Computed values

WC gives BaCaMg (space group I4mm) (remark: doubtful: it relaxed to a cell whose proportions differ from the given one's by over 8%) an elastic constant C13 of 18.70 GPa, an elastic constant C33 of 26.22 GPa, an elastic constant C44 of 18.75 GPa, a Poisson's ratio (Hill average) of 0.276, a longitudinal speed of sound in a polycrystal of 3.518 km/s and a transverse speed of sound in a polycrystal of 1.957 km/s.
DFT (PBEsol) predicts that Na2SrOsO6 (space group Fm-3m) has a lowest optical phonon at the zone centre (negative if imaginary) of -142.6 cm⁻¹.
vdW-DF3-opt2 predicts that monoclinic Pb4SnTe5 (space group C2/m) (remark: doubtful: it includes the strain energy of another functional's geometry) has a formation energy of -0.38 eV/atom.
SCAN predicts that cubic ZrRuTe (space group F-43m) has a hole mass (harmonic mean over directions) of 0.694 m_e.
hybrid DFT (HSE06) predicts that tetragonal AgCuZnSiTe4 (space group I-4) has a density of 5.637 g/cm³, a mean distance to the nearest neighbour of 2.596 Å, a lattice constant a of 6.128 Å, a lattice constant c of 12.16 Å and a mean distance from Te to its 4 nearest neighbours of 2.649 Å.
DFT (r2SCAN) predicts that cubic CoInSb (space group F-43m) has a resistivity at 300 K of 19.5 μΩ cm.
hybrid DFT (HSE06) predicts that tetragonal Na2TeO4 (space group I4/mmm) (remark: doubtful: two programs disagree under PBEsol) has a calculated band gap of 3.11 eV.
DFT (r2SCAN) gives rhombohedral Sr2PtZn3 (space group R-3m) a volume of 21.1 Å³/atom.
hybrid DFT (HSE06) predicts that tetragonal Ba2LuO3Cl (space group P4/nmm) has a calculated smallest direct gap of 4.858 eV.
PBEsol on HSE06 bands+SOC gives cubic LiAgSe (space group F-43m) an electron mobility at 300 K (mean over directions) of 445.0 cm²/(V s) and a hole mobility at 300 K (mean over directions) of 46.81 cm²/(V s).
HISS predicts that orthorhombic La2AlSi2 (space group Immm) has an elastic Debye temperature of 383.1 K.
DFT (PBEsol) gives orthorhombic SrCuO2 (remark: doubtful) a volume of 13.1 Å³/atom.
DFT (r2SCAN) gives Pb2SnMgSe4 (space group Pm) a hole mass (harmonic mean over directions) of 0.499 m_e.
DFT (r2SCAN) gives beta-Nb2N a lowest optical phonon at the zone centre (negative if imaginary) of 151.9 cm⁻¹.
revTPSS gives Hf3Si2 (space group P4/mbm) (+1% biaxial strain in the (001) plane) a density of states within about 0.2 eV of the Fermi level of 0.710 states/eV per atom.
DFT (r2SCAN) predicts that Na2Li2CaP2 (space group R-3m) has a static dielectric constant of 14.0.
SG4 predicts that cubic Hf3As4 (space group I-43d) has a calculated band gap of 0.00 eV.
DFT (PBEsol) predicts that rhombohedral Hf2InN (space group R-3m) has a volume of 16.4 Å³/atom.
hybrid DFT (HSE06) gives monoclinic ordered LiBa0.5Ca0.5Sb0.75As0.25 (space group Cm) a formation energy of -1.10 eV/atom.
hybrid DFT (HSE06) gives tetragonal CaAl2Ga4 (space group I4/mmm) a density of states within about 0.2 eV of the Fermi level of 0.359 states/eV per atom.
PBEsol+DMFT predicts that orthorhombic CoP (space group Pnma) has a largest lasting moment of a d shell in the paramagnet of 0.099 μB, a largest instantaneous moment of a d shell of 1.344 μB and a mass enhancement of the quasiparticles of 1.260.
BLYP gives tetragonal CuMnAs (space group P4/nmm) ((001)-plane biaxial strain: -3%, cell clamped out of plane) (remark: not the ground state) a magnetic moment of 0.71 μB/atom.
DFT (r2SCAN) predicts that tetragonal ordered In0.5Al0.5S (space group I4/mcm) (remark: without LO-TO splitting) has a highest zone-center phonon of 521 cm-1.
DFT-LDA gives hexagonal CuIn (space group P6_3/mmc) a density of states within about 0.2 eV of the Fermi level of 0.431 states/eV per atom and a mean Fermi velocity of 10.17 10⁵ m/s.